Simulation summary

BaAl₂Ge₂ in I4/mmm, tetragonal, (001) face
functional: r2SCAN meta-GGA
surface energy: 0.53 J/m²

La8Sc7AlO24 in P-1, (021) surface
functional: r2SCAN meta-GGA
surface energy: 1.24 J/m²